First-principles data

- orthorhombic-I zirconium(IV) oxide: r2SCAN density 6.04 g/cm³, energy above competing phases 13 meV/atom, cohesive energy 7.52 eV/atom [lab value: ZrO2 (monoclinic, P21/c): cohesive energy = 7.63 eV per atom (atomization enthalpy at 298 K, thermochemical cycle); ZrO2 (phase not stated): density = 6.1 g/cm³ (ceramic, hot isostatically pressed)]
- Y4TeS2 [R-3m]: r2SCAN elongation of the equilibrium shape 1.12, flatness of the equilibrium shape 1, mean surface energy of the equilibrium shape 0.657 J/m², formation energy of a 5 nm particle -1.570 eV per atom
- Sr2RhC2 [P-3m1]: r2SCAN surface energy of the lowest termination of the easiest face 0.53 J/m², work function of the lowest termination of the easiest face 2.83 eV
- NiIr3Si2(001) slab [P2_1/m], sites: 2: RPA, on RPBE's structures adsorption energy of CO in the RPA -1.56 eV